{"compound": "amorphous SiO2 with 4.1 OH per nm²", "system": "reaction O-H* + O-InCl2* → (O)2InCl* + HCl (later ligand exchange; following O-H* + InCl3 → O-InCl2* + HCl; the grafted In is bonded to one O and one OH of the surface), 1.45 nm² cell", "method": "r²SCAN+rVV10", "remark": "one patch of a glass that a learned potential made; the saddle may be that of another motion", "H-Cl distance at the transition state (a bond that the reaction forms) [Å]": 1.29, "In-O distance at the transition state (a bond that the reaction forms) [Å]": 2.08, "O-H distance at the transition state (a bond that the reaction breaks) [Å]": 2.75, "In-Cl distance at the transition state (a bond that the reaction breaks) [Å]": 2.86}